Crystal; Symmetry; System; Theory; Remark; Result
Cu2CdSnSe3S; Cm; holes; r2SCAN + spin-orbit coupling; The undoped crystal's own electrons and holes change the coefficient by 10 μV/K or more up to 10¹⁹ per cm³ at 300 K, up to 10²⁰ at 600 K and up to 10²⁰ at 900 K, and the second set's often at heavier doping and lower temperature too. Those values, of which some even have their sign reversed, hang on the gap, and on giving electrons and holes the same relaxation time. r2SCAN usually makes a gap too narrow. HSE06 gives these bands a gap of 0.71 eV; "maximum power factor divided by relaxation time at 300 K 14 ×10¹⁰ W/(m K² s); maximum power factor divided by relaxation time at 600 K 40 ×10¹⁰ W/(m K² s); maximum power factor divided by relaxation time at 900 K 64 ×10¹⁰ W/(m K² s)"
ZnWO4; P2_1/c, no. 14; holes in the valence band; r2SCAN + spin-orbit coupling; The undoped crystal's own electrons and holes change the coefficient by 10 μV/K or more up to 10¹⁸ per cm³ at 900 K, and the second set's often at heavier doping and lower temperature too. Those values hang on the gap, and on giving electrons and holes the same relaxation time. r2SCAN usually makes a gap too narrow. HSE06 gives these bands a gap of 2.03 eV; (S²σ/τ)_max at T = 300 K subject to abs(S) ≥ 100 μV/K 3.7 ×10¹⁰ W/(m K² s)